Calculations on cubic RhSi(100) deposited on orthorhombic GeSe(100) with r²SCAN+rVV10 with HSE06 band edges (remark: this method failed a lab check: a barrier's change between two metals on one substrate) yield an electron injection barrier of 0.716 eV and a hole injection barrier of 0.615 eV.